Calculated properties

CuAsO₄ (P4₂/m)
functional: DFT (r2SCAN)
volume per atom: 13 Å^3/atom

double perovskite Sr₂YSbO₆
functional: r2SCANh
volume per atom: 14 Å^3/atom